{"formula": "Lu₂MgPtO₆", "sg": "P2₁/c", "xc": "DFT (r2SCAN)", "atomic volume [Å^3/atom]": 11}
{"formula": "Au₂Nb₄N₃", "sg": "R3̄m", "xc": "revTPSS", "ρ [g/cm^3]": 11.57, "total DOS at the Fermi energy [per eV per atom]": 0.34}
{"formula": "BeThO3", "sg": "Pm-3m", "xc": "DFT (r2SCAN)", "ρ [g/cm^3]": 9.94, "E_hull (compound itself excluded from the hull) [meV atom⁻¹]": 395, "cohesive energy [eV atom⁻¹]": 6.96}
{"formula": "Ag₂CdSiTeSe₃(001)", "sg": "Cm", "xc": "r2SCAN+rVV10", "remark": "may be polar", "surface energy per unit area [J/m2]": 0.9}
{"formula": "ZnRe₂N₄", "sg": "Pnnm", "xc": "DFT (r2SCAN)", "bulk modulus [GPa]": 211}
{"formula": "Cs₂LiAlAsP", "sg": "P1̄", "xc": "r2SCAN+rVV10", "ρ [g/cm^3]": 3.47, "E_hull (compound itself excluded from the hull) [meV atom⁻¹]": 95, "cohesive energy [eV atom⁻¹]": 2.95}
{"formula": "Mg₄As₂O", "sg": "Pnma", "xc": "r2SCAN+rVV10", "E_f [eV atom⁻¹]": -1.3}
{"formula": "SrSn₃O₄(101̄0)", "sg": "P6̄2c", "xc": "DFT (r2SCAN)", "surface energy per unit area [J/m2]": 0.4}
{"formula": "Ca₂Mg₂ThGe₃O₁₂", "sg": "I4̄2d", "xc": "DFT (r2SCAN)", "theoretical energy band gap [eV]": 3.8}
{"formula": "Mg2Cu", "sg": "Fddd", "case": "slab: large", "xc": "DFT (r2SCAN)", "adsorption energy E_ads of Cl at the r2SCAN level [eV]": -2.08}
{"formula": "Ga₂SbAs(110)", "sg": "I4̄2d", "xc": "learned potential, on a structure that it relaxed and DFT didn't", "ΔE_O* (MLFF energy and relaxation, not DFT-relaxed) [eV]": 0.71, "ΔE_S* (MLFF energy and relaxation, not DFT-relaxed) [eV]": -0.41, "oxygen adsorption energy minus sulfur adsorption energy from a machine-learning force field (MLFF), on an MLFF-optimised structure not optimised by DFT [eV]": 1.12}
{"formula": "thallium(I) sulfide (Tl₂S)", "sg": "Fd3̄m", "xc": "r2SCAN+rVV10", "elastic shear modulus [GPa]": 9, "elastic modulus (E) [GPa]": 24}
{"formula": "YScCu₂(211)", "sg": "Fm3̄m", "xc": "DFT (r2SCAN)", "surface energy per unit area [J/m2]": 1.4}
{"formula": "La₂InAlO₆", "sg": "P2₁/c", "xc": "DFT (r2SCAN)", "bulk modulus [GPa]": 173}
{"formula": "Pt2CuSi", "sg": "Pnma", "xc": "DFT (r2SCAN)", "net magnetization [μB per atom]": 0.0}
{"formula": "Ag3AuIn2(SO4)6", "sg": "P-1", "xc": "r2SCAN, quasi-harmonic to first order", "r2SCAN-calculated average linear thermal expansivity at T = 300 K [ppm/°C]": 14.8, "r²SCAN mean coefficient of linear thermal expansion (CLTE) between 300 and 1000 K [ppm/°C]": 15.4, "r2SCAN-calculated mean Grüneisen constant at 300 K": 0.51, "constant-volume thermal pressure coefficient at 300 K from the r2SCAN functional [MPa/K]": 1.05}
{"formula": "IrOs₂O₆", "sg": "P4₂/mnm", "xc": "DFT (r2SCAN)", "ρ [g/cm^3]": 11.60, "E_hull (compound itself excluded from the hull) [meV atom⁻¹]": 1, "cohesive energy [eV atom⁻¹]": 5.53, "total DOS at the Fermi energy [per eV per atom]": 0.48}
{"formula": "W₃Mo₃C₄", "sg": "P6₃cm", "case": "NM calculation", "xc": "DFT (r2SCAN)", "atomic volume [Å^3/atom]": 12}
{"formula": "Ca₇Mg₁₀Al₁₆Te₄₀", "sg": "R3", "xc": "DFT (r2SCAN)", "net magnetization [μB per atom]": 0.0}
{"formula": "AgCdGaTe₃(512̄)", "sg": "Cm", "xc": "r2SCAN+rVV10", "surface energy per unit area [J/m2]": 0.4}
{"formula": "Cd₃Sb₂O₆", "sg": "P1̄", "xc": "DFT (r2SCAN)", "theoretical energy band gap [eV]": 1.6}
{"formula": "Sr₂GaMoO₅N", "sg": "Cc", "xc": "DFT (r2SCAN)", "ρ [g/cm^3]": 4.32, "E_hull (compound itself excluded from the hull) [meV atom⁻¹]": 154, "cohesive energy [eV atom⁻¹]": 5.33}
{"formula": "B1 cadmium sulfide", "xc": "DFT-PBEsol", "elastic shear modulus [GPa]": 39, "elastic modulus (E) [GPa]": 100, "measured": "CdS (P63mc): Young's modulus 45 GPa; CdS (hexagonal, P63mc): shear modulus 15 GPa (293 K, polycrystal average from single-crystal data)"}
{"formula": "Pb₂CdS₃", "sg": "C2/m", "xc": "r2SCAN+rVV10", "atomic volume [Å^3/atom]": 24}
{"formula": "LaSiC₆(001)", "sg": "Pmmn", "xc": "r2SCAN+D4", "work function Φ [eV]": 3.5}
{"formula": "Cr2W10N13", "sg": "P4/mbm", "xc": "DFT (r2SCAN)", "ρ [g/cm^3]": 12.82, "E_hull (compound itself excluded from the hull) [meV atom⁻¹]": 89, "cohesive energy [eV atom⁻¹]": 6.43, "total DOS at the Fermi energy [per eV per atom]": 0.21}
{"formula": "Zn₈Be₈Ge₁₅WN₃₂", "sg": "P4̄", "xc": "B3LYP", "remark": "the magnetic order is undecided", "net magnetization [μB per atom]": 0.0}
{"formula": "monoclinic LaBiOS₂", "xc": "the RPA on parting layers (on PBEsol's orbitals, with r2SCAN+rVV10's spacing and relaxation)", "RPA exfoliation energy [meV/Å^2]": 32.9}
{"formula": "LaMoO₄", "sg": "P2₁/c", "xc": "r2SCAN+U", "ρ [g/cm^3]": 6.13, "E_hull (compound itself excluded from the hull) [meV atom⁻¹]": 22}
{"formula": "CuRh₂Se₂S₂", "sg": "F4̄3m", "xc": "DFT (r2SCAN)", "E_f [eV atom⁻¹]": -0.5}
{"formula": "Li2ZnSiS4", "sg": "Pc", "xc": "DFT (r2SCAN)", "atomic volume [Å^3/atom]": 19}
{"formula": "Ag₆Be₃SnMoSiTe₁₂", "sg": "Cm", "xc": "r2SCAN+rVV10", "ρ [g/cm^3]": 5.89, "E_hull (compound itself excluded from the hull) [meV atom⁻¹]": 135, "cohesive energy [eV atom⁻¹]": 3.20}